Simulation summary

When AsGaGe2Ni4Zr4 (I-42m, No. 121) is calculated with DFT-r2SCAN, the magnetic moment per atom is 0.00 μB/atom.
When BiCdFO2 (Pnma, No. 62) is calculated with r²SCAN+rVV10, the magnetic moment per atom is 0.00 μB/atom.
We ran DFT-r2SCAN on BiPdTiW7 (P4/nmm, No. 129) and found that its magnetic moment per atom is 0.00 μB/atom.
We ran DFT-r2SCAN on Cs2GaO2 (Ibam) (remark: the magnetic order is undecided) and found that its magnetic moment per atom is 0.05 μB/atom.